[r2SCAN] zinc blende AlAs [#216], beryllium-for-aluminum substitution paired with an arsenic vacancy, charge +2: average partial charge from Bader analysis of 3 arsenic atoms 2.8 Å away from the defect center = -2.04 e, average partial charge from Bader analysis of 3 aluminum atoms 3.8 Å away from the defect center = 1.89 e, average partial charge from Bader analysis of 6 aluminum atoms 4.1 Å away from the defect center = 2.00 e, average partial charge from Bader analysis of 2 arsenic atoms 4.3 Å away from the defect center = -1.98 e, average partial charge from Bader analysis of 3 aluminum atoms 4.8 Å away from the defect center = 1.99 e, average partial charge from Bader analysis of 3 arsenic atoms 5.4 Å away from the defect center = -1.99 e